Compound  Space group  Functional  Shear modulus μ [GPa]  Young's modulus [GPa]  Poisson ratio  Calculated density [g cm⁻³]  Bulk modulus (K) [GPa]  Universal anisotropy index (5G_V/GR + KV/KR − 6)
SrPd6Sn4  P-6m2  r²SCAN  23.7  66.5  0.40  9.23  113  0.26
Zr3AuN  Pm-3m  r²SCAN  81.7  211  0.29  9.16  170  0.32
PtTeBr2  P-1  r²SCAN+rVV10  14.1  35.8  0.27  7.47  20.7  3.4
filled skutterudite Co4SnSb12  -  r²SCAN  53.4  134  0.25  7.90  90.9  0.36
HfGe2  P6222  r²SCAN  94.5  227  0.20  10.2  126  0.23
HfTiB3  Cmcm  r²SCAN  230  523  0.13  8.43  237  0.09
Co3Cr3Te2O16  Cm  r²SCAN+U  79.9  200  0.25  5.44  132  0.04
ZnSiF6  P-31c  r²SCAN  40.0  95.3  0.19  4.02  49.6  0.62
TlGeI3  Pnma  r²SCAN+rVV10  10.5  27.2  0.29  6.09  21.3  1.3
Sc6CSe5  C2/m  r²SCAN  55.1  137  0.24  4.87  87.5  0.15
CaGa2Sb2  R-3m  r²SCAN+rVV10  31.1  77.3  0.24  5.11  50.0  0.82
Mn2O3F  Amm2  r²SCAN+U  72.5  186  0.28  4.71  113  4.0
Ti3NiSi3  C2/m  r²SCAN  83.3  214  0.28  4.81  165  0.36
Mg2NiPd  P4/mmm  r²SCAN  40.8  108  0.32  6.02  99.7  2.7
Nb2Zn3Ga  R-3m  r²SCAN  105  259  0.23  8.41  158  0.02
AgGa5Se8  P-42m  r²SCAN+rVV10  20.3  52.6  0.29  5.28  41.5  1.1
Mn2VO6  P4_2/mnm  r²SCAN+U  127  324  0.27  4.99  235  1.6
AlNbO4  Pbcn  r²SCAN  120  310  0.29  5.07  249  0.52
Mg2TiRh5B2  P4/mbm  r²SCAN  95.4  247  0.29  8.12  200  0.16
TiCrFeAl  F-43m  r²SCAN  110  262  0.19  5.71  143  0.14
CoRhIr4  Pmmn  r²SCAN  194  485  0.25  18.9  324  0.28
TaPd2Pt  I-4m2  r²SCAN  104  274  0.32  16  251  0.61
LaCoRuSi2  I-4m2  r²SCAN  83.4  204  0.22  6.94  116  0.60
GdOsB2  Pnma  r²SCAN  131  324  0.24  12.1  209  0.14